{"formula": "Ag2 Ga1 In1 Sr1", "sg": "Imm2", "xc": "r²SCAN", "width of hyperbolic range [eV]": 0.00, "mean interband ε2 from 800 to 2500 nm": 25}
{"formula": "Al1 Ba2 Pt2", "sg": "R-3m", "xc": "r²SCAN+rVV10", "width of hyperbolic range [eV]": 0.00, "mean interband ε2 from 800 to 2500 nm": 25}
{"formula": "Ga2 Mg1 Rh3", "sg": "P6/mmm", "xc": "r²SCAN", "width of hyperbolic range [eV]": 0.00, "mean interband ε2 from 800 to 2500 nm": 43}
{"formula": "Rh4 Sn3 Y2", "sg": "Cmce", "xc": "r²SCAN", "width of hyperbolic range [eV]": 0.00, "mean interband ε2 from 800 to 2500 nm": 39}
{"formula": "Mg6RhAg5", "sg": "Immm", "xc": "r²SCAN", "width of hyperbolic range [eV]": 0.00, "mean interband ε2 from 800 to 2500 nm": 34}
{"formula": "Cu1 Ge1 Te4", "sg": "C2/m", "xc": "r²SCAN+rVV10", "width of hyperbolic range [eV]": 0.00, "mean interband ε2 from 800 to 2500 nm": 61}
{"formula": "Y2NiCu3Al4", "sg": "P-4m2", "xc": "r²SCAN", "width of hyperbolic range [eV]": 0.00, "mean interband ε2 from 800 to 2500 nm": 31}
{"formula": "La6AgAl5", "sg": "Cmmm", "xc": "r²SCAN", "width of hyperbolic range [eV]": 0.00, "mean interband ε2 from 800 to 2500 nm": 35}
{"formula": "Ca2RuPt3Ge4", "sg": "P-4m2", "xc": "r²SCAN", "width of hyperbolic range [eV]": 0.00, "mean interband ε2 from 800 to 2500 nm": 35}
{"formula": "Cu1 Rh2 Y5", "sg": "I4/mcm", "xc": "r²SCAN", "width of hyperbolic range [eV]": 0.00, "mean interband ε2 from 800 to 2500 nm": 42}
{"formula": "Au1 La3 Rh8", "sg": "R-3m", "xc": "r²SCAN", "width of hyperbolic range [eV]": 0.00, "mean interband ε2 from 800 to 2500 nm": 50}
{"formula": "ScNiIrGa", "sg": "I-4m2", "xc": "r²SCAN", "width of hyperbolic range [eV]": 0.00, "mean interband ε2 from 800 to 2500 nm": 28}
{"formula": "Ba3 In2 Si2", "sg": "Immm", "xc": "r²SCAN", "width of hyperbolic range [eV]": 0.25, "mean interband ε2 from 800 to 2500 nm": 9.9}
{"formula": "Ca4Pd2Ag5", "sg": "P2/m", "xc": "r²SCAN", "width of hyperbolic range [eV]": 0.00, "mean interband ε2 from 800 to 2500 nm": 20}
{"formula": "Hf2 Sb1 Se2", "sg": "R-3m", "xc": "r²SCAN+rVV10", "width of hyperbolic range [eV]": 0.20, "mean interband ε2 from 800 to 2500 nm": 15}
{"formula": "Cu4 Sc1 Zn4", "sg": "I4/mmm", "xc": "r²SCAN", "width of hyperbolic range [eV]": 0.00, "mean interband ε2 from 800 to 2500 nm": 41}
{"formula": "Ti3NiO", "sg": "Cmcm", "xc": "r²SCAN", "width of hyperbolic range [eV]": 0.00, "mean interband ε2 from 800 to 2500 nm": 36}
{"formula": "Mg1 Ni3 Zn4", "sg": "P4/mmm", "xc": "r²SCAN", "width of hyperbolic range [eV]": 0.00, "mean interband ε2 from 800 to 2500 nm": 28}
{"formula": "Ba2 In3 Pd1 Pt4", "sg": "P-4m2", "xc": "r²SCAN", "width of hyperbolic range [eV]": 0.00, "mean interband ε2 from 800 to 2500 nm": 35}
{"formula": "Ca1 In4 Rh2 Y1", "sg": "Amm2", "xc": "r²SCAN", "width of hyperbolic range [eV]": 0.00, "mean interband ε2 from 800 to 2500 nm": 32}
{"formula": "Mo2AlC MAX phase", "xc": "r²SCAN", "width of hyperbolic range [eV]": 0.00, "mean interband ε2 from 800 to 2500 nm": 24}
{"formula": "Hf1 Mo2 Ta6", "sg": "C2/m", "xc": "r²SCAN", "width of hyperbolic range [eV]": 0.00, "mean interband ε2 from 800 to 2500 nm": 44}
{"formula": "Mg3 Rh8 Y1", "sg": "R3m", "xc": "r²SCAN", "width of hyperbolic range [eV]": 0.00, "mean interband ε2 from 800 to 2500 nm": 57}
{"formula": "Cu1 Ga1 Pt1", "sg": "C2/m", "xc": "r²SCAN", "width of hyperbolic range [eV]": 0.00, "mean interband ε2 from 800 to 2500 nm": 38}